| Formula | Space group | System | Functional | Principal ¹³C hyperfine value (smallest in size) [MHz] | Principal ¹³C hyperfine value (middle in size) [MHz] | Principal ¹³C hyperfine value (largest in size) [MHz] | Core-polarization part of the isotropic ¹³C hyperfine coupling [MHz] |
|---|---|---|---|---|---|---|---|
| 4H-carborundum | - | beryllium-on-silicon substitution adjacent to a phosphorus-on-silicon substitution, 4H polytype, charge 0, spin 1/2, on the hexagonal site of Si and the quasi-cubic site of Si, about C1 symmetry, nucleus: C with 4 Si at 1.89 to 1.90 Å, 2.96 Å from the atom with the most spin | HSE06 | 5.29 | 5.50 | 26.0 | -7.54 |
| C | Fd-3m | Os on C's site, charge -1, spin 1/2, about C3v symmetry, nucleus: C with 4 C at 1.52 to 1.55 Å, 4.03 Å from the atom with the most spin, mean of 3 alike | HSE06 | 22.9 | 23.1 | 27.2 | -0.96 |